DFT results

PBEsol ΔSCF on r2SCAN+rVV10 geometries gives an N atom (in a molecule with no bond to the surface; bonded to 2 N; accepting an H bond from O) of intact adsorbed benzotriazole on OH-terminated amorphous SiO$_{2}$ (4.1 OH nm⁻²) (adsorbate coverage of 0.69 per nm²) (remark: its lab check passed, but had no case like this; one small patch, and a learned potential made the glass; the surface is metastable, as it has a lower form) an E$_{B}$(N 1s) (adsorbate-free surface E$_{vac}$ = 0, calibrated to one experimental line) of 406.39 eV.
ωB97M-V//PBE0-D3(BJ) gives the gas-phase reaction SiF3N(CH3)2 → SiF3NCH3 + CH3 an enthalpy of reaction at 298 K of 372.8 kJ/mol.
RPBE on r2SCAN+rVV10 geometries gives one Pt atom on a free-standing octahedral (1T) SnS$_{2}$ monolayer missing one S atom from its upper face (remark: not checked against measurements) a penetration barrier through the sheet from the most stable site of 2.23 eV.
r2SCAN ΔSCF on HSE06 geometries gives an Al atom (bonded to 4 O at 1.73 to 1.84 Å; 3.1 Å from the defect's centre; 2.9 Å into the amorphous Al2O3 from the interface) at interstitial H (charge -1; 2.2 Å into the amorphous Al2O3 from the interface) in a stack of amorphous SiO$_{2}$ with an amorphous Al$_{2}$O$_{3}$ overlayer (remark: atoms' shifts narrowly missed their lab check; one small model of the interface; includes a wider rearrangement of the stack; the frozen core made Al's shifts 12% off in test molecules) an Al 2p binding energy shift with respect to the same atom without the defect of 0.22 eV.
rev-vdW-DF2 gives the reaction Ni(CH3NC(CH2)NCH3)* → Ni* + CH3NC(CH2)NCH3* on Si-terminated NiSi2(111) (remark: this method puts whole depositions too far uphill) a ΔE$_{rxn}$ (species adsorbed separately) of -0.32 eV.
LAK on r2SCAN geometries gives an O atom (bonded to 1 In and 2 Ga; 2.93 Å from the defect) at interstitial H (charge -1; as H on metal; nearest metals Ga at 1.6 Å, Ga at 2.2 Å, In at 2.2 Å, Ga at 2.8 Å and Zn at 3.0 Å) in amorphous InGaZnO$_{4}$ cooled from the melt at 270 K/ps (remark: such values missed their lab check; a learned potential made the glass; usually not the lowest form at this charge) a ¹⁷O quadrupole coupling constant (C_Q) of 4.77 MHz.
r2SCAN meta-GGA predicts that an O atom (of a hydroxyl; neighbours In at 2.10 Å (which has 5 O), In at 2.23 Å (5 O), In at 2.30 Å (5 O); H at 0.974 Å; 0.97 Å from the defect) at interstitial H (charge -1; as a hydroxyl; nearest metals In at 2.4 Å, In at 2.7 Å, In at 2.7 Å, In at 2.7 Å and In at 2.8 Å) in amorphous oxide of In and Zn in the atomic ratio 5:1 (remark: such values missed their lab check; a learned potential made the glass; it may ionize in a larger cell; metals trap two of the electrons, and in HSE06 such forms are almost never as stable as charge +1) has a ¹⁷O quadrupole coupling constant (C_Q) of -6.16 MHz and a η (EFG) of 0.56.
LAK ΔSCF on r2SCAN geometries gives a Ga atom (neighbours O at 1.81, 1.83 and 1.92 Å; H at 1.58 Å; nearest metal Zn at 2.78 Å; 1.58 Å from the defect) at an O vacancy holding two H (charge +2; as one H on metal and a hydroxyl; the missing O was bonded to 1 In, 2 Ga and 1 Zn; nearest metals Ga at 1.7 Å, Ga at 2.2 Å, In at 2.4 Å, Zn at 2.5 Å and Zn at 3.6 Å) in amorphous In-Ga-Zn oxide (In:Ga:Zn = 1:2:1) (remark: not checked against measurements; a learned potential made the glass; without the cell's charged background, about 0.2 eV higher per unit of positive charge) a Ga 2p XPS binding energy shift vs. the mean over Ga atoms in the defect-free film of -0.19 eV.